Calculated properties

α-cristobalite SiO2(101) with 4.9 single silanols per nm², band of the skeletal bend at CH bonded to two C and Ir (mixed with the skeletal bend at Ir bonded to four C and two O; the higher in wavenumber of 2 such; one mode per cell) at the reacting site after the step O-H* + Ir(EtCp)(cod) → O-Ir(cod)* + EtCpH (cod = 1,5-cyclooctadiene), 1.6 nm² cell by rev-vdW-DF2 (remark: such values missed their lab check in r2SCAN+rVV10; the product may have lower forms) => wave number (harmonic) 689 cm-1